Computed values

Formula	Symmetry	Case	Theory	Remark	Highest zone-center phonon frequency [cm-1]
ordered Sn$_{0.5}$Ge$_{0.5}$	P6$_3$mc, no. 186	-1.6% uniaxial strain parallel to [11-20]	DFT-LDA	without LO-TO splitting	243
InSn	P63/mmc	-	GGA-PBEsol	without LO-TO splitting	126